Computed values

formula & case & method & remark & total-energy change for uptake of that oxygen atom by the electrode [eV] \\
\hline
a shorted capacitor of polar (Pca21) Hf0.5Zr0.5O2 (001) between Si-ended MoSi2(001) electrodes & 8 cation planes thick, ordered alloy, tetragonal MoSi2 strained to fit the film, abrupt single-domain model, polarization counted from cubic fluorite, polarized from bottom to top, with one O moved from the film's outermost layer into the electrode at the bottom interface, one per 53 Å², neutral cell & PBEsol on r2SCAN+rVV10 geometries & not checked against measurements; an unfinished lab check has two electrodes in the wrong order & 3.41 \\